Formula  Symmetry  Theory  Result
CuSbO3F  P-1  r2SCAN+U  abs(CQ) for Sb 251 MHz; max. NQR freq. (Sb) 74.4 MHz; Vzz(F) 12.6 ×10²¹ V/m²; asymmetry parameter of the electric field gradient at F 0.53
CaMgAu  I4/mmm  r2SCAN  abs(CQ) for Mg 5.24 MHz; max. NQR freq. (Mg) 1.50 MHz